r2SCAN+rVV10 run on Cs3K2AuBi2 (No. 166) finished: minimum gold–bismuth bond distance d_min = 2.75 angstrom, minimum potassium–bismuth bond distance d_min = 3.64 angstrom, minimum cesium–gold bond distance d_min = 3.70 angstrom, minimum cesium–potassium bond distance d_min = 3.89 angstrom
r2SCAN+rVV10 run on Zn2SnSe4 (No. 82) finished: minimum zinc–selenium bond distance d_min = 2.45 angstrom, minimum tin–selenium bond distance d_min = 2.55 angstrom